compound & symmetry & theory & result \\
\hline
Pt$_{5}$Ir$_{4}$ & I4/mmm, tetragonal & DFT-PBEsol & elastic constant C33 477.0 GPa; elastic constant C44 142.6 GPa; Poisson's ratio (Hill average) 0.328; longitudinal speed of sound in a polycrystal 4.720 km/s; transverse speed of sound in a polycrystal 2.387 km/s; elastic Debye temperature 325.8 K \\
AlIr$_{3}$V$_{2}$ & P4/mmm, tetragonal & DFT-PBEsol & elastic constant C33 391.0 GPa; elastic constant C44 170.6 GPa; Poisson's ratio (Hill average) 0.279; longitudinal speed of sound in a polycrystal 5.705 km/s; transverse speed of sound in a polycrystal 3.158 km/s; elastic Debye temperature 440.4 K \\
BaMg6Al2 & P4/mmm & DFT (LDA) & elastic constant C33 53.52 GPa; elastic constant C44 37.46 GPa; Poisson's ratio (Hill average) 0.239 \\
Mg$_{6}$SSe$_{5}$ & P31m, trigonal & DFT-r2SCAN & elastic constant C33 79.67 GPa; elastic constant C44 16.63 GPa; Poisson's ratio (Hill average) 0.344; longitudinal speed of sound in a polycrystal 4.951 km/s; transverse speed of sound in a polycrystal 2.413 km/s; elastic Debye temperature 274.1 K \\
Hf3MoRu2 & P4/mmm & DFT-PBEsol & elastic constant C33 338.1 GPa; elastic constant C44 81.40 GPa; Poisson's ratio (Hill average) 0.308; longitudinal speed of sound in a polycrystal 4.808 km/s; transverse speed of sound in a polycrystal 2.532 km/s; elastic Debye temperature 328.4 K \\
AlGa$_{2}$N$_{2}$As & P3m1, trigonal & DFT-PBEsol & elastic constant C33 213.5 GPa; elastic constant C44 44.99 GPa; Poisson's ratio (Hill average) 0.313 \\
SnCu$_{2}$Cl$_{6}$ & R$\bar{3}$, rhombohedral & vdW-DF-cx & elastic constant C33 27.33 GPa; elastic constant C44 8.11 GPa; Poisson's ratio (Hill average) 0.275 \\
W$_{3}$Si$_{4}$ & I4/mmm, tetragonal & DFT-PBEsol & elastic constant C33 501.1 GPa; elastic constant C44 223.1 GPa; Poisson's ratio (Hill average) 0.193; longitudinal speed of sound in a polycrystal 6.576 km/s; transverse speed of sound in a polycrystal 4.055 km/s; elastic Debye temperature 557.0 K \\
GaHg$_{2}$CuS$_{4}$ & I$\bar{4}$, tetragonal & DFT-PBEsol & elastic constant C33 87.29 GPa; elastic constant C44 34.19 GPa; Poisson's ratio (Hill average) 0.349 \\
W$_{2}$Nb$_{2}$S$_{7}$Te & P3m1, trigonal & rVV10 & elastic constant C33 58.09 GPa; elastic constant C44 5.67 GPa; Poisson's ratio (Hill average) 0.342 \\
PdBaP & P6$_{3}$/mmc, hexagonal & DFT-PBEsol & elastic constant C33 108.4 GPa; elastic constant C44 29.17 GPa; Poisson's ratio (Hill average) 0.325; longitudinal speed of sound in a polycrystal 4.244 km/s; transverse speed of sound in a polycrystal 2.162 km/s; elastic Debye temperature 251.8 K \\
Ir$_{2}$RuW$_{3}$ & P4/mmm, tetragonal & DFT-PBEsol & elastic constant C33 570.3 GPa; elastic constant C44 216.4 GPa; Poisson's ratio (Hill average) 0.278; longitudinal speed of sound in a polycrystal 5.526 km/s; transverse speed of sound in a polycrystal 3.067 km/s; elastic Debye temperature 415.5 K \\
SnInAu & P4$_{2}$/mmc, tetragonal & DFT-HSE06 & elastic constant C33 93.38 GPa; elastic constant C44 17.07 GPa; Poisson's ratio (Hill average) 0.379 \\
ordered NiSe$_{0.5}$S$_{1.5}$ & P$\bar{3}$m1, trigonal & rVV10 & elastic constant C33 57.40 GPa; elastic constant C44 15.95 GPa; Poisson's ratio (Hill average) 0.299 \\
GaCoRhNb & I$\bar{4}$m2, tetragonal & DFT-HSE06 & elastic constant C33 367.8 GPa; elastic constant C44 101.7 GPa; Poisson's ratio (Hill average) 0.316 \\
Ba2MgF6 & I4/mmm & DFT-PBEsol & elastic constant C33 85.66 GPa; elastic constant C44 34.72 GPa; Poisson's ratio (Hill average) 0.276; longitudinal speed of sound in a polycrystal 4.603 km/s; transverse speed of sound in a polycrystal 2.559 km/s; elastic Debye temperature 347.1 K \\